{"compound": "AlPtFeHf", "space_group": "F-43m, No. 216", "method": "r2SCAN+rVV10", "DOS within ~0.4 eV of E_F [states/eV per atom]": 0.510, "spin polarization near the Fermi level [%]": 15.02, "largest on-site spin moment [μ_B]": 1.368}
{"compound": "Ti3PdNi2", "space_group": "P4/mmm", "system": "(101) surface, 10.8 Å film", "method": "DFT-HSE06", "theoretical band gap [eV]": 0.00}
{"compound": "2H-NbS2", "space_group": "P63/mmc", "system": "Ga substituting for Nb, 1 in 8", "method": "rev-vdW-DF2", "DOS within ~0.4 eV of E_F [states/eV per atom]": 0.652}
{"compound": "ordered Cd0.4Zn0.6Te", "space_group": "Cm, No. 8", "system": "Cu replacing Cd (CuCd) (site 2 of 2), 1 in 6", "method": "vdW-DF3-opt1", "remark": "doubtful: it includes the strain energy of another functional's geometry", "energy of substitution [eV]": 1.06}
{"compound": "PuSi", "space_group": "Pnma, No. 62", "method": "PBEsol+SOC", "DOS within ~0.4 eV of E_F [states/eV per atom]": 2.527, "largest on-site spin moment [μ_B]": 4.769, "maximum absolute local orbital moment [μ_B]": 2.443}
{"compound": "Ca10N4SeS3", "space_group": "P1, No. 1", "method": "DFT-r2SCAN", "energy relative to the composition-weighted average of Ca5N2Se2 and Ca5N2S2 in their C2/m forms [meV/atom]": 1.433}
{"compound": "NbCrBa2O6", "space_group": "Fm-3m, No. 225", "method": "DFT-HSE06", "remark": "not the ground state", "Poisson's ratio from the Hill-averaged bulk and shear moduli": 0.236, "aggregate compressional wave velocity V_P [km s⁻¹]": 6.973, "aggregate shear-wave velocity V_S [km s⁻¹]": 4.100, "Debye temperature from elastic wave velocities [K]": 576.4}
{"compound": "AlCa2F8", "system": "(100)-oriented slab, about 13 Å thick (on the ordered crystal's own axes), with Ba for the outermost Ca", "method": "DFT-HSE06", "electron work function [eV]": 7.21}
{"compound": "Ba3Se2Po (10-10)", "space_group": "P-3m1, No. 164", "system": "4.1 Å film", "method": "HISS+SOC", "theoretical direct gap E_g,dir [eV]": 1.941}
{"compound": "KRuO₄", "space_group": "I4₁/a", "system": "K-site Rb, on 1 of 4 sublattice sites", "method": "DFT-r2SCAN", "lattice parameter along the a axis [Å]": 5.691, "c-axis lattice parameter [Å]": 12.78, "average distance from the dopant site to its 8 nearest neighbors [Å]": 2.878, "relative variation of the volume per atom [%]": 2.942}
{"compound": "Ga4HgSb4Se", "space_group": "R3m, No. 160", "system": "Al replacing Ga (AlGa) (site 4 of 4), 1 in 16", "method": "DFT-HSE06", "theoretical maximum bandgap in the neighbourhood of the Fermi energy [eV]": 0.583, "theoretical ε(lowest unoccupied) − ε(highest occupied) [eV]": 0.583}
{"compound": "La2Rh3Ge", "space_group": "R-3m", "system": "As substituting for Ge, 1 in 4", "method": "N12", "remark": "doubtful: it includes the strain energy of another functional's geometry", "energy of substitution [eV]": -0.06}
{"compound": "PtNi3Co2Si6", "space_group": "Pm, No. 6", "method": "BEEF-vdW", "V/N [Å³ per atom]": 12.1}
{"compound": "In5Y4Ba (110)", "space_group": "P4/mmm, No. 123", "system": "8.0 Å film", "method": "WC", "remark": "doubtful: it includes the strain energy of another functional's geometry", "surface energy γ [J/m^2]": 0.95}
{"compound": "SnTiSc2N", "space_group": "P4/mmm, No. 123", "method": "WC", "DOS within ~0.4 eV of E_F [states/eV per atom]": 0.821}
{"compound": "PtIr (001)", "space_group": "I41/amd, No. 141", "system": "3.9 Å film", "method": "r2SCAN+SOC", "remark": "doubtful", "DOS within ~0.2 eV of E_F [states/eV per atom]": 1.398}
{"compound": "chalcopyrite AlCuSe2", "system": "In replacing Cu (InCu), 1 in 10", "method": "SCAN+rVV10", "remark": "doubtful: it includes the strain energy of another functional's geometry", "energy of substitution [eV]": 1.70}
{"compound": "Al3Pt2Rh", "system": "(110)-oriented slab, about 8 Å thick", "method": "DFT-HSE06", "electron work function [eV]": 4.96}
{"compound": "Mg2BaGe2 (100)", "space_group": "I4/mmm, No. 139", "system": "4.6 Å film", "method": "DFT (LDA)", "electron work function [eV]": 2.04}
{"compound": "B19 AuTi", "method": "DFT-PBEsol", "aggregate compressional wave velocity V_P [km s⁻¹]": 4.227, "aggregate shear-wave velocity V_S [km s⁻¹]": 2.079, "Debye temperature from elastic wave velocities [K]": 274.4}
{"compound": "LiCa2Y3S6", "space_group": "C2/m", "method": "DFT-HSE06", "aggregate compressional wave velocity V_P [km s⁻¹]": 6.092, "aggregate shear-wave velocity V_S [km s⁻¹]": 3.615, "Debye temperature from elastic wave velocities [K]": 430.0}
{"compound": "TiCu3S4", "space_group": "P-43m", "method": "DFT-PBEsol", "DOS within ~0.4 eV of E_F [states/eV per atom]": 0.696}
{"compound": "Sn4HfSSe9", "system": "Cl replacing Se (ClSe) (site 2 of 9) in a sheet, 1 in 18", "method": "mBEEF", "remark": "doubtful", "net spin magnetisation per cell [μ_B]": 0.333, "largest on-site spin moment [μ_B]": 0.036}
{"compound": "LaRuZn", "system": "(10-10) film, about 12 Å thick (on the ordered crystal's own axes), with Pr for the outermost La", "method": "DFT-PBEsol", "mean NN distance [Å]": 2.608, "thickness between the outermost atoms [Å]": 10.40, "substituent–host nearest-neighbor distance in the film [Å]": 2.269}
{"compound": "MnInCu2Se4", "space_group": "I-42m, No. 121", "system": "Zn replacing In (ZnIn), 1 in 4", "method": "DFT-HSE06", "net spin magnetisation per cell [μ_B]": 15, "largest on-site spin moment [μ_B]": 4.247}
{"compound": "Ti2Al", "space_group": "Pnma", "system": "(100) surface, 10.2 Å film", "method": "DFT-r2SCAN", "DOS within ~0.2 eV of E_F [states/eV per atom]": 0.987}
{"compound": "AlGa7Se7S", "space_group": "P3m1, No. 156", "system": "neutral antisite Al on the Ga sublattice (AlGa) (site 4 of 7), 48-atom cell", "method": "DFT (LDA)", "theoretical maximum bandgap in the neighbourhood of the Fermi energy [eV]": 0.923, "theoretical ε(lowest unoccupied) − ε(highest occupied) [eV]": 0.923}
{"compound": "GaZnTiZr (100)", "space_group": "I-4m2, No. 119", "system": "6.2 Å film", "method": "DFT-PBEsol", "DOS within ~0.2 eV of E_F [states/eV per atom]": 1.137}
{"compound": "Sn2SSeTe2", "space_group": "C2/m", "system": "neutral S-on-Sn antisite (next to 2 Se and 4 Te), 36-atom cell", "method": "r2SCAN+SOC", "DOS within ~0.4 eV of E_F [states/eV per atom]": 0.218}
{"compound": "Sc3Pd2", "space_group": "P4/mbm", "system": "(100) surface, 3.6 Å film", "method": "DFT-r2SCAN", "electron work function [eV]": 3.51}
{"compound": "Ni2SnSb", "space_group": "P-6m2", "system": "(11-20) surface, 3.9 Å film", "method": "HSE12s", "electron work function [eV]": 4.68}
{"compound": "Na4TiO4", "space_group": "P-1", "system": "neutral Na vacancy (site 2 of 4), 36-atom cell", "method": "r2SCAN+rVV10", "theoretical maximum bandgap in the neighbourhood of the Fermi energy [eV]": 3.804, "theoretical ε(lowest unoccupied) − ε(highest occupied) [eV]": 0.000}